Calculated properties

| Compound | Space group | System | Theory | Result |
|---|---|---|---|---|
| Li6MoO6 | No. 148 | - | PBEsol | Hill shear modulus 46.55 GPa; Hill-averaged Young's modulus 115.3 GPa; stiffness matrix element C11 150.8 GPa; stiffness matrix element C12 46.47 GPa; stiffness matrix element C13 38.42 GPa |
| AsBiMg6Pd8 | No. 10 | - | PET-OMAD-S (machine-learned potential) | average volume per atom 16.1 Å³/atom |
| ordered In0.5Ga0.5P0.25As0.75 | No. 216 | - | PET-OMAD-S (machine-learned potential) | Hill shear modulus 29.85 GPa; Hill-averaged Young's modulus 76.85 GPa; stiffness matrix element C11 85.94 GPa; stiffness matrix element C12 47.40 GPa; stiffness matrix element C44 40.02 GPa; Poisson's ratio (Voigt–Reuss–Hill average) 0.287 |
| CN4OZr6 | No. 5 | under biaxial strain of +3% in the (001) plane | HSE06 | calculated band gap 0.00 eV |